Calculated properties

r2SCAN predicts that Ga₂Zn₃Y₂ (C2/m) has a B0 of 81 GPa.
r2SCAN predicts that Ce2SnS5 (Pbam) has a formation enthalpy of -1.72 eV per atom.
r2SCAN+U predicts that VCoMg₆O₈ (P4/mmm) has a formation enthalpy of -2.70 eV per atom.
r2SCAN predicts that V2Ni9Ge (P4/mmm) has a calculated Eg of 0.00 eV.